Calculated properties

Q: What does HSE give for Cs2UO2(P2O7) in Pmmn?
A: The calculated direct gap E_g^dir is 4.36 eV, the calculated E_g^SOC is 4.15 eV and the calculated minimum direct band gap with spin-orbit coupling is 4.15 eV.

Q: What does r²SCAN give for CaRh6Se8 in R-3?
A: The density of states at the Fermi energy is 0.56 per eV per atom.